DFT results

Ni2Cu3Al2In3 (Cm)
functional: MACE-MPA-0 (machine-learned potential)
aggregate shear-wave velocity VS: 2.396 km s⁻¹
ΘD (elastic): 318.4 K

Co8Ir4AlTaTi2 (#42)
functional: MACE-MPA-0 (machine-learned potential)
aggregate shear-wave velocity VS: 2.861 km s⁻¹
ΘD (elastic): 407.3 K

In2Zn5TeSe7 (#8)
functional: PET-OMAD-S+D3(BJ) (machine-learned potential)
aggregate shear-wave velocity VS: 2.014 km s⁻¹
ΘD (elastic): 232.5 K

Ta2IrRu5Si4 (I4/mmm)
functional: r²SCAN
aggregate shear-wave velocity VS: 2.994 km s⁻¹
ΘD (elastic): 419.4 K